{"compound": "wurtzite AlN with Ca on 12.5% of the cation sites and Zr on 12.5% of the cation sites", "system": "stress-free, one quasi-random Al36Ca6Zr6N48 cell", "method": "HSE06 hybrid DFT", "clamped static relative permittivity perpendicular to the c axis": 9.50, "static relative permittivity εr along c at constant strain": 12.22}
{"compound": "Be/Zr co-substituted wurtzite AlN with cation-site fractions of 4.17% Be and 4.17% Zr", "system": "stress-free, one quasi-random Al44Be2Zr2N48 cell", "method": "r2SCAN+rVV10", "clamped static relative permittivity perpendicular to the c axis": 8.33, "static relative permittivity εr along c at constant strain": 10.07}
{"compound": "Be,O-codoped wurtzite Al₀.₇₅Sc₀.₂₅N with 8.33% of the cation sites occupied by Be and 8.33% of the anion sites by O", "system": "stress-free, one quasi-random Al32Sc12Be4N44O4 cell", "method": "r2SCAN+rVV10", "clamped static relative permittivity perpendicular to the c axis": 8.96, "static relative permittivity εr along c at constant strain": 12.03}
{"compound": "wurtzite Al0.67Sc0.33N with Hf on 12.5% of the cation sites and compensating vacancies on 4.17% of the cation sites", "system": "stress-free, one quasi-random Al24Sc16Hf6N48 cell", "method": "DFT (PBEsol)", "clamped static relative permittivity perpendicular to the c axis": 10.84, "static relative permittivity εr along c at constant strain": 22.42}